DFT results

r2SCAN gives an O atom (bonded to 1 In, 1 Ga and 2 Zn at 1.83 to 2.14 Å) in InGaZnO4 in the amorphous state (defect-free, quenched sample 5) (remark: such values missed their lab check; a learned potential made the glass) a ¹⁷O QCC (C_Q) of -2.99 MHz and an asymmetry parameter η of the electric field gradient tensor of 0.28.

LAK on r²SCAN geometries predicts that an O atom (bonded to 2 In and 2 Zn; 2.57 Å from the defect) at an O vacancy (charge 0; the missing O was bonded to 1 In and 3 Zn; nearest metals In at 1.6 Å, Zn at 1.8 Å, Zn at 2.3 Å, Zn at 2.4 Å and Ga at 3.6 Å) in amorphous InGaZnO_x (In/Ga/Zn molar ratio 1/1/2) (remark: such values missed their lab check; a learned potential made the glass) has a ¹⁷O QCC (C_Q) of 2.61 MHz.

HSE06 on r²SCAN geometries predicts that an O atom (bonded to 4 In; 3.25 Å from the defect) at an O vacancy holding one H (charge +1; as H on metal; the missing O was bonded to 2 In, 1 Ga and 1 Zn; nearest metals Ga at 1.9 Å, Zn at 2.5 Å, In at 2.7 Å, In at 3.1 Å and In at 3.6 Å) in amorphous In-Ga-Zn oxide (In:Ga:Zn = 3:2:1) (remark: such values missed their lab check; a learned potential made the glass) has a ¹⁷O QCC (C_Q) of 2.47 MHz.

LAK on r²SCAN geometries predicts that an O atom (bonded to 3 In and 1 Zn; 2.41 Å from the defect) at an O vacancy (charge +2; the missing O was bonded to 2 In and 1 Zn; nearest metals Zn at 2.0 Å, In at 2.3 Å, In at 2.6 Å, Ga at 3.2 Å and Zn at 3.3 Å) in amorphous InGaZnO_x (In/Ga/Zn molar ratio 3/1/2) (remark: such values missed their lab check; a learned potential made the glass) has a ¹⁷O QCC (C_Q) of 2.86 MHz.

LAK on r²SCAN geometries predicts that an O atom (bonded to 3 Ga; 2.50 Å from the defect) at an O vacancy holding one H (charge +1; as H on metal; the missing O was bonded to 3 Ga; nearest metals Ga at 1.7 Å, Ga at 1.8 Å, Ga at 2.4 Å, Ga at 3.0 Å and Ga at 3.1 Å) in Ga2O3 in the amorphous state (remark: such values missed their lab check; a learned potential made the glass; includes a lasting rearrangement of the glass) has a ¹⁷O QCC (C_Q) of 3.59 MHz.

r²SCAN with semicore states gives an O atom (bonded to 1 In and 2 Ga at 1.81 to 2.21 Å) in amorphous In-Ga oxide (In:Ga = 1:2) (defect-free, quenched sample 2) (remark: such values missed their lab check; a learned potential made the glass; the sign means little, as η is near 1) a ¹⁷O QCC (C_Q) of -4.65 MHz.

HSE06 on r²SCAN geometries gives an O atom (bonded to 2 In and 2 Zn; 3.58 Å from the defect) at an O vacancy (charge +2; the missing O was bonded to 1 In and 3 Zn; nearest metals Zn at 2.2 Å, Zn at 2.6 Å, In at 2.7 Å, Zn at 2.7 Å and Zn at 3.3 Å) in amorphous InGaZnO_x (In/Ga/Zn molar ratio 3/1/1) (remark: such values missed their lab check; a learned potential made the glass; the sign means little, as η is near 1) a ¹⁷O QCC (C_Q) of -1.60 MHz.

r2SCAN gives an O atom (bonded to 2 In, 1 Ga and 1 Zn; 3.19 Å from the defect) at an O vacancy holding two H (charge 0; as two H on metals; the missing O was bonded to 2 In and 2 Zn; nearest metals In at 2.2 Å, In at 2.2 Å, Zn at 2.6 Å, Zn at 3.1 Å and In at 3.7 Å) in amorphous InGaZnO_x (In/Ga/Zn molar ratio 2/1/2) (remark: such values missed their lab check; a learned potential made the glass) a ¹⁷O QCC (C_Q) of -1.82 MHz and an asymmetry parameter η of the electric field gradient tensor of 0.79.

HSE06 on r²SCAN geometries gives an O atom (bonded to 2 In, 1 Ga and 1 Zn; 3.84 Å from the defect) at interstitial H (charge -1; as H on metal; nearest metals In at 1.8 Å, Ga at 2.6 Å, Zn at 2.7 Å, Zn at 2.7 Å and In at 2.7 Å) in amorphous In-Ga-Zn oxide (In:Ga:Zn = 2:1:1) (remark: such values missed their lab check; a learned potential made the glass; usually not the lowest form at this charge; includes a lasting rearrangement of the glass) a ¹⁷O QCC (C_Q) of -2.24 MHz.

r2SCAN gives an O atom (bonded to 3 In; 3.99 Å from the defect) at an O vacancy holding two H (charge 0; as two H on metals; the missing O was bonded to 3 In; nearest metals In at 2.0 Å, In at 2.1 Å, In at 2.3 Å, In at 2.8 Å and In at 3.3 Å) in amorphous In-Zn oxide (In:Zn = 5:1) (remark: such values missed their lab check; a learned potential made the glass) a ¹⁷O QCC (C_Q) of 5.29 MHz and an asymmetry parameter η of the electric field gradient tensor of 0.47.

r2SCAN gives an O atom (bonded to 3 In and 1 Ga; 2.96 Å from the defect) at interstitial H (charge -1; as H on metal; nearest metals Ga at 1.6 Å, Ga at 2.4 Å, Zn at 2.5 Å, Zn at 3.0 Å and In at 3.5 Å) in amorphous InGaZnO_x (In/Ga/Zn molar ratio 2/2/1) (remark: such values missed their lab check; a learned potential made the glass; usually not the lowest form at this charge; includes a lasting rearrangement of the glass) a ¹⁷O QCC (C_Q) of 2.21 MHz and an asymmetry parameter η of the electric field gradient tensor of 0.23.

LAK on r²SCAN geometries gives an O atom (bonded to 1 In and 2 Ga; 2.78 Å from the defect) at interstitial H (charge -1; as H on metal; nearest metals Zn at 1.9 Å, In at 1.9 Å, Ga at 2.6 Å, In at 2.8 Å and Zn at 2.8 Å) in amorphous InGaZnO_x (In/Ga/Zn molar ratio 1/3/2) (remark: such values missed their lab check; a learned potential made the glass; usually not the lowest form at this charge; includes a lasting rearrangement of the glass) a ¹⁷O QCC (C_Q) of -3.89 MHz.